First-principles data

CoNi₂Cu [P4/mmm] by r²SCAN -> electrons per atom (filled shells, Co 3d) 7.7, band centre from the Fermi level (filled shells, Co 3d) -3.07 eV, electrons per atom (filled shells, Ni 3d) 8.9, band centre from the Fermi level (filled shells, Ni 3d) -2.12 eV, electrons per atom (filled shells, Cu 3d) 9.8, band centre from the Fermi level (filled shells, Cu 3d) -3.00 eV
Y₂Cu₂Sn [Cmmm] by r²SCAN -> electrons per atom (filled shells, Sn 5p) 3.2, band centre from the Fermi level (filled shells, Sn 5p) -2.44 eV
BaSbS₂F [P-1] by r2SCAN+rVV10 -> electrons per atom (filled shells, Ba 5p) 6.0, band centre from the valence band top (filled shells, Ba 5p) -10.90 eV, electrons per atom (filled shells, Sb 5s) 1.8, band centre from the valence band top (filled shells, Sb 5s) -7.99 eV, electrons per atom (filled shells, Sb 5p) 2.2, band centre from the valence band top (filled shells, Sb 5p) -2.81 eV
Y₄InGa₃ [Pmm2] by r²SCAN -> electrons per atom (filled shells, Y 4d) 1.9, band centre from the Fermi level (filled shells, Y 4d) -1.53 eV, electrons per atom (filled shells, In 5s) 1.1, band centre from the Fermi level (filled shells, In 5s) -5.73 eV, electrons per atom (filled shells, In 5p) 2.4, band centre from the Fermi level (filled shells, In 5p) -1.89 eV
Rb3TiF8 [Cmcm] by r²SCAN -> electrons per atom (filled shells, Rb 4p) 6.0, band centre from the valence band top (filled shells, Rb 4p) -6.91 eV, electrons per atom (filled shells, Ti 3d) 1.7, band centre from the valence band top (filled shells, Ti 3d) -2.86 eV, electrons per atom (filled shells, F 2p) 5.6, band centre from the valence band top (filled shells, F 2p) -1.56 eV
Y₁₁Pt₄Ga₉ [Cmmm] by r²SCAN -> electrons per atom (filled shells, Ga 4p) 2.3, band centre from the Fermi level (filled shells, Ga 4p) -2.20 eV
TiCoIrGa [F-43m] by r²SCAN -> electrons per atom (filled shells, Ga 4s) 1.2, band centre from the Fermi level (filled shells, Ga 4s) -7.95 eV, electrons per atom (filled shells, Ga 4p) 2.6, band centre from the Fermi level (filled shells, Ga 4p) -4.09 eV
HfZr3C2Te2 [P3m1] by r²SCAN -> electrons per atom (filled shells, Te 5p) 4.4, band centre from the Fermi level (filled shells, Te 5p) -4.23 eV
Ti₃Ni₂Pd₂Sb₄ [Pm] by r²SCAN -> electrons per atom (filled shells, Ti 3d) 2.9, band centre from the Fermi level (filled shells, Ti 3d) -2.00 eV, electrons per atom (filled shells, Ni 3d) 8.9, band centre from the Fermi level (filled shells, Ni 3d) -2.32 eV, electrons per atom (filled shells, Pd 4d) 9.4, band centre from the Fermi level (filled shells, Pd 4d) -3.64 eV
ScMn₄Ge₆ [I-42m] by r²SCAN -> electrons per atom (filled shells, Sc 3d) 1.8, band centre from the Fermi level (filled shells, Sc 3d) -1.95 eV, electrons per atom (filled shells, Mn 3d) 5.9, band centre from the Fermi level (filled shells, Mn 3d) -2.21 eV, electrons per atom (filled shells, Ge 4s) 1.5, band centre from the Fermi level (filled shells, Ge 4s) -8.70 eV
Sr2NiAl4Ge2 [I4/mmm] by r²SCAN -> electrons per atom (filled shells, Ni 3d) 8.9, band centre from the Fermi level (filled shells, Ni 3d) -2.79 eV, electrons per atom (filled shells, Al 3p) 2.2, band centre from the Fermi level (filled shells, Al 3p) -4.08 eV, electrons per atom (filled shells, Ge 4s) 1.5, band centre from the Fermi level (filled shells, Ge 4s) -8.72 eV
WTeS [F-43m] by r²SCAN -> electrons per atom (filled shells, W 5d) 5.0, band centre from the Fermi level (filled shells, W 5d) -3.09 eV, electrons per atom (filled shells, Te 5s) 1.8, band centre from the Fermi level (filled shells, Te 5s) -11.29 eV, electrons per atom (filled shells, Te 5p) 4.2, band centre from the Fermi level (filled shells, Te 5p) -2.82 eV
C₁₀H₁₂AgF₄N₂NbO₃ [Cmme] by r2SCAN+rVV10 -> electrons per atom (filled shells, F 2p) 5.5, band centre from the valence band top (filled shells, F 2p) -4.92 eV
Ta3W [Cmmm] by r²SCAN -> electrons per atom (filled shells, Ta 5d) 4.0, band centre from the Fermi level (filled shells, Ta 5d) -1.82 eV, electrons per atom (filled shells, W 5d) 5.0, band centre from the Fermi level (filled shells, W 5d) -2.25 eV
ScPd₁₂Sn₃ [P4/mmm] by r²SCAN -> electrons per atom (filled shells, Sn 5p) 2.4, band centre from the Fermi level (filled shells, Sn 5p) -4.31 eV
LaPd₃As₂ [C2/m] by r²SCAN -> electrons per atom (filled shells, La 5d) 2.1, band centre from the Fermi level (filled shells, La 5d) -2.94 eV, electrons per atom (filled shells, La 4f) 0.2, band centre from the Fermi level (filled shells, La 4f) -2.04 eV, electrons per atom (filled shells, Pd 4d) 9.2, band centre from the Fermi level (filled shells, Pd 4d) -3.29 eV
Au2SnBi [R-3m] by r²SCAN -> electrons per atom (filled shells, Au 5d) 9.6, band centre from the Fermi level (filled shells, Au 5d) -4.77 eV, electrons per atom (filled shells, Sn 5s) 1.7, band centre from the Fermi level (filled shells, Sn 5s) -7.11 eV, electrons per atom (filled shells, Sn 5p) 2.6, band centre from the Fermi level (filled shells, Sn 5p) -3.43 eV
h-LuFeO₃ [P6₃cm] by r2SCAN+U -> electrons per atom (filled shells, Lu 5d) 1.2, band centre from the valence band top (filled shells, Lu 5d) -3.29 eV, electrons per atom (filled shells, Lu 4f) 14, band centre from the valence band top (filled shells, Lu 4f) -2.02 eV, electrons per atom (filled shells, Fe 3d) 5.7, band centre from the valence band top (filled shells, Fe 3d) -5.97 eV
MnPd₈Ge₂ [Cm] by r²SCAN -> electrons per atom (filled shells, Mn 3d) 5.4, band centre from the Fermi level (filled shells, Mn 3d) -3.10 eV, electrons per atom (filled shells, Pd 4d) 9.4, band centre from the Fermi level (filled shells, Pd 4d) -2.89 eV, electrons per atom (filled shells, Ge 4s) 1.4, band centre from the Fermi level (filled shells, Ge 4s) -9.42 eV
KIn(BF₄)₂ [P-3] by r²SCAN -> electrons per atom (filled shells, K 3p) 6.0, band centre from the valence band top (filled shells, K 3p) -11.31 eV, electrons per atom (filled shells, In 5s) 1.9, band centre from the valence band top (filled shells, In 5s) -0.50 eV, electrons per atom (filled shells, In 5p) 0.3, band centre from the valence band top (filled shells, In 5p) -4.13 eV
Ti₄IrZn [P4/mmm] by r²SCAN -> electrons per atom (filled shells, Ti 3d) 3.0, band centre from the Fermi level (filled shells, Ti 3d) -1.53 eV, electrons per atom (filled shells, Ir 5d) 8.0, band centre from the Fermi level (filled shells, Ir 5d) -3.72 eV, electrons per atom (filled shells, Zn 3d) 9.9, band centre from the Fermi level (filled shells, Zn 3d) -7.23 eV
C₂₂H₁₃IO₂ [P-1] by r2SCAN+rVV10 -> electrons per atom (filled shells, I 5p) 4.9, band centre from the valence band top (filled shells, I 5p) -1.98 eV
TbSeBr [Pmmn] by r2SCAN+rVV10 -> electrons per atom (filled shells, Tb 5d) 1.8, electrons per atom (filled shells, Se 4p) 4.7, band centre from the valence band top (filled shells, Se 4p) -1.47 eV, electrons per atom (filled shells, Br 4p) 5.4, band centre from the valence band top (filled shells, Br 4p) -2.17 eV
kesterite Cu₂ZnSnS₄ by r²SCAN -> electrons per atom (filled shells, Sn 5p) 2.0, electrons per atom (filled shells, S 3p) 4.9, band centre from the valence band top (filled shells, S 3p) -4.17 eV
Au2AsTe [Cm] by r2SCAN+rVV10 -> electrons per atom (filled shells, Au 5d) 9.6, band centre from the Fermi level (filled shells, Au 5d) -4.22 eV, electrons per atom (filled shells, As 4s) 1.8, band centre from the Fermi level (filled shells, As 4s) -10.61 eV, electrons per atom (filled shells, As 4p) 3.5, band centre from the Fermi level (filled shells, As 4p) -3.25 eV
Sc3CS2 [Immm] by r²SCAN -> electrons per atom (filled shells, Sc 3d) 1.8, electrons per atom (filled shells, C 2p) 3.5, band centre from the Fermi level (filled shells, C 2p) -2.47 eV, electrons per atom (filled shells, S 3p) 4.8, band centre from the Fermi level (filled shells, S 3p) -5.18 eV
CoAl₂O₄ [Fd-3m] by r2SCAN+U -> electrons per atom (filled shells, Co 3d) 7.2, band centre from the valence band top (filled shells, Co 3d) -2.28 eV, electrons per atom (filled shells, Al 3p) 0.7, band centre from the valence band top (filled shells, Al 3p) -4.60 eV, electrons per atom (filled shells, O 2p) 5.2, band centre from the valence band top (filled shells, O 2p) -3.62 eV
face-centered cubic Rh by r²SCAN -> electrons per atom (filled shells, Rh 4d) 8.1, band centre from the Fermi level (filled shells, Rh 4d) -3.15 eV
SrPt [Pnma] by r²SCAN -> electrons per atom (filled shells, Pt 5d) 9.5, band centre from the Fermi level (filled shells, Pt 5d) -2.16 eV
ScHfW4 [F-43m] by r²SCAN -> electrons per atom (filled shells, Sc 3d) 1.8, band centre from the Fermi level (filled shells, Sc 3d) -1.29 eV, electrons per atom (filled shells, Hf 5d) 3.0, band centre from the Fermi level (filled shells, Hf 5d) -1.48 eV, electrons per atom (filled shells, W 5d) 5.0, band centre from the Fermi level (filled shells, W 5d) -2.13 eV
Na₂MnSe₃ [C2/m] by r²SCAN -> electrons per atom (filled shells, Mn 3d) 5.3, band centre from the valence band top (filled shells, Mn 3d) -3.11 eV, electrons per atom (filled shells, Se 4p) 4.8, band centre from the valence band top (filled shells, Se 4p) -2.20 eV
C6H10Cl2N4 [P21/c] by r2SCAN+rVV10 -> electrons per atom (filled shells, Cl 3p) 5.7, band centre from the valence band top (filled shells, Cl 3p) -1.43 eV